the gas-phase dissociative electron attachment e⁻ + butyrolactone → C4H5O2⁻ (SMILES O=C1[CH]CCO1) + H (parent molecule: γ-butyrolactone) was studied in ωB97M-V//ωB97X-D3(BJ) (remark: not checked against measurements), where its thermochemical threshold energy at 0 K equals 2.38 eV.

the gas-phase dissociative ionization e⁻ + PhOMe → Ph⁺ + OCH3 + 2 e⁻ (parent molecule: anisole) was studied in B2GP-PLYP-D3(BJ)//ωB97X-D3(BJ) (remark: this method's mean absolute error is over its lab check's limit), where its thermochemical threshold energy at 0 K equals 12.46 eV.